According to LDA (VWN), NbRuRhPt (space group Pmmm) has a D(E) averaged from about 0.2 eV below to about 0.2 eV above EF of 0.563 states/eV per atom and an avg. Fermi velocity vF of 5.073 10⁵ m/s.

At the r²SCAN level, the V-Al compound V2Al (space group Cmcm) (pressure: 6 GPa) shows a D(E) averaged from about 0.2 eV below to about 0.2 eV above EF of 0.796 states/eV per atom.

According to LDA, the Ta-Cu compound TaCu (space group P-6m2) has a D(E) averaged from about 0.2 eV below to about 0.2 eV above EF of 0.624 states/eV per atom, an avg. Fermi velocity vF of 4.917 10⁵ m/s, an isotropically averaged Drude plasma energy of 5.718 eV, a basal-plane Drude plasma energy ħω_p of 5.851 eV, a Drude plasma energy ħω_p along the c axis of 5.444 eV and a mean ρ0 × λ over crystal directions of 9.025 10⁻¹⁶ Ω m².

According to optB86b-vdW, In4BSb5 (space group R3m) has a D(E) averaged from about 0.2 eV below to about 0.2 eV above EF of 0.093 states/eV per atom.

At the WC level, the chromium nitride Cr4N (space group Cmmm) shows a D(E) averaged from about 0.2 eV below to about 0.2 eV above EF of 1.057 states/eV per atom.

At the rVV10 level, TiSeTe (space group P63mc) shows a D(E) averaged from about 0.2 eV below to about 0.2 eV above EF of 0.468 states/eV per atom.

According to HSE06+D3(BJ), WReS3Te (space group P3m1) has a D(E) averaged from about 0.2 eV below to about 0.2 eV above EF of 0.280 states/eV per atom.

According to BLYP, the Mo-Rh-Co compound Mo2RhCo (space group Pmmm) (+1.2% uniaxial strain parallel to [001]) has a D(E) averaged from about 0.2 eV below to about 0.2 eV above EF of 0.664 states/eV per atom and an avg. Fermi velocity vF of 4.563 10⁵ m/s.

According to HISS, the Ir-Ni compound IrNi (space group P4/mmm) has a D(E) averaged from about 0.2 eV below to about 0.2 eV above EF of 0.659 states/eV per atom and an avg. Fermi velocity vF of 5.871 10⁵ m/s.

According to LDA, the calcium gold copper phosphide Ca2AuCuP2 (space group P-6m2) ((10-10) in-plane biaxial strain of -0.5%) has a D(E) averaged from about 0.2 eV below to about 0.2 eV above EF of 0.212 states/eV per atom.

According to r²SCAN, the calcium iridium manganese silicide CaIrMnSi2 (space group I-4m2) has a D(E) averaged from about 0.2 eV below to about 0.2 eV above EF of 0.283 states/eV per atom, an electron spin polarization in an energy window around EF of 11.28 % and a largest on-site spin moment of 3.034 μB.

According to SCAN+rVV10, the lanthanum yttrium oxide La3YO (space group Pm-3m) (pressure: 1.5 GPa) has a D(E) averaged from about 0.2 eV below to about 0.2 eV above EF of 0.743 states/eV per atom.

At the LDA level, the Ta-Nb-Mo compound TaNb4Mo (space group Cmmm) shows a D(E) averaged from about 0.2 eV below to about 0.2 eV above EF of 1.222 states/eV per atom.

According to HSE06, the lead silicide PbSi7 (space group R3) has a D(E) averaged from about 0.2 eV below to about 0.2 eV above EF of 0.076 states/eV per atom.

At the PBEsol level, NbMo5 (space group P4/mmm) shows a D(E) averaged from about 0.2 eV below to about 0.2 eV above EF of 0.560 states/eV per atom, a modulus of rigidity (Hill average) of 116.1 GPa, a Young's modulus (Voigt–Reuss–Hill average) of 303.8 GPa, an elastic stiffness c11 of 468.1 GPa, an elastic stiffness c12 of 166.1 GPa and an elastic stiffness c13 of 159.3 GPa.

At the WC level, TaO (space group R-3m) (on the lattice of VO) shows a D(E) averaged from about 0.2 eV below to about 0.2 eV above EF of 0.338 states/eV per atom and an avg. Fermi velocity vF of 9.710 10⁵ m/s.

According to PBEsol+SOC, PtTe2 (platinum ditelluride) (space group P-3m1) (-0.5% uniaxial strain parallel to [11-20]) has a D(E) averaged from about 0.2 eV below to about 0.2 eV above EF of 0.446 states/eV per atom and an avg. Fermi velocity vF of 4.993 10⁵ m/s.

At the vdW-DF-cx level, AgTeF6 (space group Fm-3m) ((111) in-plane biaxial strain of +2.4%) shows a D(E) averaged from about 0.2 eV below to about 0.2 eV above EF of 0.167 states/eV per atom, a ΔE vs. the undeformed cell of 1.348 meV atom⁻¹ and a mean in-plane stress σ∥ (positive = tensile) of 0.444 GPa.

According to PBEsol, YTiCu2 (space group P4/mmm) has a D(E) averaged from about 0.2 eV below to about 0.2 eV above EF of 1.129 states/eV per atom, an avg. Fermi velocity vF of 2.470 10⁵ m/s, an electron spin polarization in an energy window around EF of 27.66 %, a modulus of rigidity (Hill average) of 35.84 GPa, a Young's modulus (Voigt–Reuss–Hill average) of 96.32 GPa and an elastic stiffness c11 of 129.1 GPa.

At the HSE06 level, the Nb-Pd-Ga compound NbPdGa (space group I4mm) shows a D(E) averaged from about 0.2 eV below to about 0.2 eV above EF of 0.331 states/eV per atom and an avg. Fermi velocity vF of 5.753 10⁵ m/s.

According to PBEsol, the Pd-Fe-Zn compound Pd3FeZn2 (space group P4/mmm) (at the lattice parameters of Pd3FeCu2) has a D(E) averaged from about 0.2 eV below to about 0.2 eV above EF of 0.783 states/eV per atom, an electron spin polarization in an energy window around EF of -63.25 % and a largest on-site spin moment of 3.059 μB.

According to BEEF-vdW, the Ni-Au-Ag compound NiAu4Ag (space group P4/mmm) (strained +3% in shear between [100] and [001]) has a D(E) averaged from about 0.2 eV below to about 0.2 eV above EF of 0.479 states/eV per atom, a ΔE vs. the undeformed cell of 2.220 meV atom⁻¹ and a σ_shear of 1.363 GPa.

According to LDA, the lanthanum zinc tin silicide LaZnSn2Si (space group I4mm) has a D(E) averaged from about 0.2 eV below to about 0.2 eV above EF of 0.380 states/eV per atom.

At the r²SCAN level, the Sr-La-Ru compound SrLaRu (space group Cmcm) shows a D(E) averaged from about 0.2 eV below to about 0.2 eV above EF of 1.254 states/eV per atom.

According to r2SCAN-L, Hf2Pd (space group I4/mmm) has a D(E) averaged from about 0.2 eV below to about 0.2 eV above EF of 0.659 states/eV per atom and an avg. Fermi velocity vF of 4.449 10⁵ m/s.

According to r²SCAN, V2GeO (space group R3m) has a D(E) averaged from about 0.2 eV below to about 0.2 eV above EF of 0.930 states/eV per atom and an avg. Fermi velocity vF of 1.729 10⁵ m/s.

At the AM05 level, the Ni-In-Au compound Ni3In2Au (space group P6/mmm) shows a D(E) averaged from about 0.2 eV below to about 0.2 eV above EF of 0.796 states/eV per atom.

At the optB88-vdW level, the Ir-In-Al compound Ir3InAl2 (space group P4/mmm) (at the lattice parameters of Ni3InAl2) shows a D(E) averaged from about 0.2 eV below to about 0.2 eV above EF of 0.249 states/eV per atom.

According to PBEsol, the Sc-Zr-W compound ScZrW4 (space group F-43m) (-2.25% biaxial strain parallel to (111), zero out-of-plane strain) has a D(E) averaged from about 0.2 eV below to about 0.2 eV above EF of 0.625 states/eV per atom, a ΔE vs. the undeformed cell of 29.22 meV atom⁻¹ and a mean in-plane stress σ∥ (positive = tensile) of -12.18 GPa.

At the PBEsol level, the Sc-Ir-In compound ScIr2In (space group Fm-3m) (at the lattice parameters of ScNi2In) shows a D(E) averaged from about 0.2 eV below to about 0.2 eV above EF of 0.120 states/eV per atom, an isotropically averaged Drude plasma energy of 2.732 eV and a mean ρ0 × λ over crystal directions of 48.08 10⁻¹⁶ Ω m².

At the r2SCAN+D3(BJ) level, the Ca-Zn-Al compound CaZn2Al (space group R-3m) (at the lattice parameters of CaCu2Al) shows a D(E) averaged from about 0.2 eV below to about 0.2 eV above EF of 0.393 states/eV per atom and an avg. Fermi velocity vF of 7.491 10⁵ m/s.

According to LDA, the Mo-Rh-Pt compound Mo3Rh2Pt (space group P-6m2) (at the lattice parameters of Mo3Rh2Ni) has a D(E) averaged from about 0.2 eV below to about 0.2 eV above EF of 0.778 states/eV per atom.